Computed values

When Ge (Fd-3m) is measured, a = 5.65 Å (single crystal, 300 K). Within r2SCAN, alpha-Ge is found to have a lattice parameter a of 5.674 Å.
tetragonal MnCo4Ni3 [P-4m2, no. 115] was studied in PBEsol, where its lattice parameter a equals 3.489 Å and its cell length c equals 6.943 Å.
Within PBEsol, Ge substituting for Ga in NaGaSi2O6 [C2/c] (1 in 4) is found to have a lattice parameter a of 9.673 Å, a b-axis lattice constant of 8.773 Å, a cell length c of 5.319 Å, an average of the 6 shortest interatomic distances from the doping site of 2.083 Å and a volumetric strain based on volume per atom of 1.656 %.
NbWS4 [P-6m2] was studied in PBE+D3(BJ), where its lattice parameter a equals 3.223 Å and its cell length c equals 11.99 Å.